BiSbSeTe2 in P2/m, no. 10 was studied in PBE+D3, where its volume equals 31.7 A^3/atom.

HfW2TiSi8 in Amm2 was studied in MACE-MPA-0 (machine-learned potential) (remark: doubtful: it relaxed to a cell whose proportions differ from the given one's by over 8%), where its K_0 equals 139 GPa.